Task: estimate the derived from Boltzmann transport at a constant relaxation time (r2SCAN's bands fitted to HSE06's, with spin-orbit coupling), and from Boltzmann transport with scattering in proportion to the density of states (r2SCAN's bands fitted to HSE06's, with spin-orbit coupling) result for Li2LaScCd2Sb4 (P-3m1) (temperature: 300, bands: hse06).
Answer: Seebeck coefficient without doping at 300 K on which both models agree 25 μV/K